Simulation summary

1. Ag4HgSi2S7 (#9): DFT (r2SCAN) single-crystal elastic constant C46 0.3 GPa
2. Cu-Au-Ga compound Cu6Au8Ga (#148): DFT (r2SCAN) first-neighbor distance r(Cu–Ga) 2.47 angstrom, first-neighbor distance r(Cu–Au) 2.60 angstrom
3. V-Pd-In compound VPd9In2 (#123): DFT (r2SCAN) average Bader charge of V 1.31 e, average Bader charge of Pd -0.33 e, average Bader charge of In 0.83 e
4. ZrMoO4 (zirconium molybdenum oxide) (#12): r2SCAN+U band-gap shift per unit pressure -5.1 meV/GPa, calculated dE_g/d ln V 1.11 eV, calculated direct band gap deformation potential ∂E_g,dir/∂ln V 1.04 eV, volume scaling exponent of the magnetic moment 0.31, bulk modulus B 217 GPa